In substituting for Al near the a-Al2O3/a-InGaZn4O7 interface, distance to interface 2 = 5.1 Å, in a-Al2O3, O coordination number 5 by TASK (remark: one site in one model; shallow levels aren't counted) => charge state stable throughout the band gap of amorphous InGaZn4O7 0.00 e